Simulation summary

We ran HSE06 on a scandium–tin defect pair (ScHf–SnHf) in monoclinic HfO₂ (P2₁/c, monoclinic) (charge 0, spin 1/2, about C1 symmetry, nucleus: O with 3 Hf at 2.04 to 2.19 Å, 2.69 Å from the atom with the most spin) and found that its principal ¹⁷O hyperfine value (smallest in size) is -1.10 MHz, its principal ¹⁷O hyperfine value (middle in size) is -1.55 MHz, its principal ¹⁷O hyperfine value (largest in size) is -31.8 MHz and its core-polarization part of the isotropic ¹⁷O hyperfine coupling is 8.51 MHz.